1. LiAg3I4 (P-43m, no. 215): r²SCAN+rVV10 D_calc 5.14 g/cc, E_compound − E_competing phases 20 meV atom⁻¹, cohesive energy 2.64 eV/atom
2. LuOBr (R-3m, no. 166): r²SCAN+rVV10 calculated bandgap 4.2 eV
3. double perovskite Ba2CaWO6 (Fm-3m, no. 225): PBE0 formation energy from the elements -2.9 eV/atom
4. Lu2Ti2O5Se2 (I4/mmm, no. 139): r2SCAN formation energy from the elements -3.1 eV/atom